First-principles data

[r²SCAN+rVV10] HfSeS/ZrSSe heterobilayer: binding energy = 13.65 meV/Å², spacing = 3.363 Å, interface dipole = -0.029 eV
[r²SCAN with HSE06 band edges] Y on Cd2SeTe(110) (remark: this method failed a lab check: a barrier's change between two contacts on one III–V crystal; this method failed a lab check: a barrier's change between two nitrides or other such compounds on Si or Ge): electron barrier = -0.40 eV, hole barrier = 1.49 eV
[r²SCAN+rVV10 with HSE06 band edges] cubic CaSe(100)/orthorhombic GeSe(100) heterojunction: valence offset (film less substrate) = -0.48 eV, conduction offset (film less substrate) = 1.04 eV
[r²SCAN+rVV10] trigonal Si3N4(10-10)/hexagonal MoS2(0001) interface: work of separation = 0.66 J/m², shortest distance across = 2.31 Å, interface dipole = 0.99 eV
[r²SCAN] Re in hcp Co at 500 K: free energy of segregation to grain boundaries = -0.150 eV, segregation energy at the deepest site = -0.188 eV, volume added per dissolved atom = 3.653 Å³
[r²SCAN+rVV10] trigonal Co2AlSi2(01-11)/tetragonal BaNb7O9(001) interface: work of separation = 1.31 J/m², shortest distance across = 1.88 Å, contact potential = 1.80 eV
[r²SCAN+rVV10 with HSE06 band edges] rock-salt MgO(100)/cubic ErNiSb(100) heterojunction (remark: 4f levels left out): valence offset (film less substrate) = -3.79 eV, conduction offset (film less substrate) = 2.51 eV
[r²SCAN+rVV10 with HSE06 band edges] ferroelectric orthorhombic ZrO2(110)/cubic LaAlO3(110) heterojunction: valence offset (film less substrate) = -0.30 eV, conduction offset (film less substrate) = 0.33 eV